Simulation summary

Crystal & Symmetry & Method & Remark & E$_{form}$ [eV per atom] & experiment \\
\hline
trigonal C$_3$Si & P3m1 & DFT (PBEsol) & - & 0.43 & - \\
trigonal PbCdSe$_2$ & P3m1 & DFT-LDA & - & -0.36 & - \\
tetragonal TiNbRu$_4$Al$_2$ & P4/mmm & LAK & doubtful: it includes the strain energy of another functional's geometry & -0.84 & - \\
La2ScAl3O9 & Cmmm & r2SCAN meta-GGA & - & -3.42 & - \\
trigonal HfRu$_2$N$_3$ & P$\bar{3}$m1 & PBE+rVV10L & - & -0.27 & - \\
tetragonal CaCuO$_2$ & P4/mmm & r2SCAN meta-GGA & - & -1.99 & - \\
In5Ga2SbAs6 & R3m & r2SCAN meta-GGA & doubtful: it includes the strain energy of another functional's geometry & -0.34 & - \\
rock-salt LiBr & Fm$\bar{3}$m & DFT (PBE) & - & -1.73 & formation enthalpy -83.9 kcal/mol (NaCl type, 298 K) \\